| crystal | space group | functional | result |
|---|---|---|---|
| ordered Sr2PI0.5Br0.5 | No. 166 | r2SCAN+rVV10 | density of states effective mass for electrons 1.1 m_0; conduction-band effective DOS at 300 K 2.8e+19 cm⁻³; energy separation to the next conduction band 0.55 eV; mh* 3.2 m_0; mh* (DOS) 5.5 m_0; valence-band effective DOS at 300 K 3.2e+20 cm⁻³ |
| NpLuBa2O6 | No. 225 | r2SCAN | density of states effective mass for electrons 27 m_0; conduction-band effective DOS at 300 K 3.5e+21 cm⁻³; energy distance to the next-lowest conduction band with the same spin orientation 0.00 eV; mh* 5.0 m_0; mh* (DOS) 5.0 m_0; valence-band effective DOS at 300 K 2.8e+20 cm⁻³ |